Calculated properties

1. Ba2Ag2BiAs [P-6m2], 1 + 1 superlattice: GGA-PBE polycrystalline transverse sound velocity 1.843 km s⁻¹, Debye temperature from elastic wave velocities 191.7 K
2. As4PdPt [P-1], 1 + 1 superlattice: GGA-PBEsol polycrystalline transverse sound velocity 2.366 km s⁻¹, Debye temperature from elastic wave velocities 292.1 K
3. AsGa6P5 [Cm]: MACE-MPA-0+D3(BJ) (machine-learned potential) polycrystalline transverse sound velocity 3.083 km s⁻¹, Debye temperature from elastic wave velocities 373.2 K
4. ordered AlSb0.5As0.5 [Pmn2_1], 2 + 2 superlattice: GGA-PBE polycrystalline transverse sound velocity 2.935 km s⁻¹, Debye temperature from elastic wave velocities 324.7 K